Crystal & System & Functional & Remark & Energy change on moving the solute from the ninth to the third atomic layer (negative if favourable) [eV] & Segregation energy from the ninth to the fifth atomic layer (negative if favorable) [eV] & Seventh-layer segregation energy relative to the ninth atomic layer (negative if favorable) [eV] \\
\hline
bare AlAs (001) slab with a c(4×4)β surface reconstruction & neutral Zn atom on Al's site, periodic surface cell, 1.28 nm² & rev-vdW-DF2//r2SCAN+rVV10 & r2SCAN+rVV10 missed its lab check; a carrier lies partly on the slab's underside; may include the trapping of the dopant's carrier & -0.30 & -0.08 & 0.01 \\